MACE-MPA-0 (machine-learned potential) run on cubic Zr6RhNi (space group Pm-3) finished: incompressibility = 109 GPa
rMS-RPBEl run on Ag2Al2SeS3 (space group C2) finished: cell volume per atom = 22 A^3/atom